DFT results

Task: estimate the PBEsol result for monoclinic V5Mo (100) in C2/m (11.0 Å film).
Answer: surface energy 3.07 J/m²

Q: What does PET-MAD-S 1.6+D3(BJ) (machine-learned potential) give for orthorhombic Fr4RbBr5 (001) in Immm (12.8 Å film)?
A: The surface energy is 0.24 J/m².

Task: estimate the HSE06 result for the (100) surface of Fe5Ir in Cmmm (4.0 Å film) (remark: doubtful: it includes the strain energy of another functional's geometry).
Answer: surface energy 2.28 J/m²

Task: estimate the r2SCAN+D3(BJ)-ATM result for tetragonal Sc4AuGa3 (110) in P4/mmm (7.1 Å film) (remark: doubtful: it includes the strain energy of another functional's geometry).
Answer: surface energy 1.41 J/m²

Task: estimate the PET-OMAD-S (machine-learned potential) result for rhombohedral ordered ScTe0.5S0.5 (11-20) in R3m (7.5 Å film).
Answer: surface energy 1.03 J/m²

Task: estimate the r2SCAN+D3(BJ) result for trigonal MgYCuP2 (11-20) in P3m1 (8.0 Å film).
Answer: surface energy 1.35 J/m²

Task: estimate the PBEsol result for the (010) surface of Sc2MnRh3 in Cmmm (6.6 Å film).
Answer: surface energy 1.88 J/m²

Q: What does r2SCAN give for orthorhombic Ti3VC3 (001) in Cmcm (6.5 Å film)?
A: The surface energy is 1.82 J/m².